trigonal Lu2TeO6 [P-31c, trigonal] by hybrid DFT (HSE06) -> enthalpy of formation -2.50 eV atom⁻¹
Tl2Hg3S4 [C2/c] by r²SCAN+rVV10 -> density 8.07 g/cm^3, E_compound − E_competing phases 24 meV atom⁻¹, cohesive energy 2.42 eV atom⁻¹
V2O5 [I41], no spin by r²SCAN+U -> density 1.84 g/cm^3; vs lab value: V2O5 (rhombic, Pmmn): density 3.357 g/cm³ (291 K)
monoclinic Lu7Te8I5 [Cm, monoclinic] by hybrid DFT (HSE06) -> calculated lowest direct bandgap 1.77 eV
monoclinic RbLuF4 [P2_1/m, monoclinic] by PBEsol, quasi-harmonic to first order -> mean linear thermal expansivity at 300 K calculated with the PBEsol functional 21.2 ×10⁻⁶ K⁻¹, Grüneisen γ (PBEsol, 300 K) 1.62, thermal pressure coefficient αK_T at 300 K (PBEsol) 4.17 MPa/K
tetragonal AgLaOS [P4/nmm, tetragonal] by r²SCAN+D4 -> density 6.59 g/cm^3, E_compound − E_competing phases -22 meV atom⁻¹; vs lab value: density 6.3 g/cm³ (directly measured, not from X-ray cell, measured density)
trigonal TiVMo2C4 [P-3m1, trigonal] by DFT (r2SCAN) -> density 7.14 g/cm^3, cohesive energy 6.84 eV atom⁻¹, density of states at the Fermi energy 0.24 per eV per atom
cubic Sc6Co6Ni16Al [Fm-3m, cubic] by DFT (r2SCAN) -> cell volume per atom 12.9 Å^3/atom